Within rev-vdW-DF2, the reaction Ni(tmeda)Cl2* → Ni(tmeda)Cl* + Cl* on Ni/Si-terminated NiSi(111) precovered with 2.6 Si per nm² (1.54 nm² cell, tmeda: tetramethylethylenediamine) (remark: the surface itself rearranges; further bonds break past the saddle) is found to have a length of the breaking Ni-Cl bond in the transition state of 3.08 Å, a modulus of the imaginary harmonic frequency of the transition structure on a rigid slab of 59 1/cm, a Bader charge on the adsorbate in the transition state (net) of -0.82 e and a ZPVE correction to the forward barrier height of 0.00 eV.